Computed values

* C3 Hf2 V1 (P-3m1, trigonal): SevenNet-l3i5 (machine-learned potential) lowest q = 0 optical phonon frequency ν_opt (minus sign if imaginary) 109.8 cm-1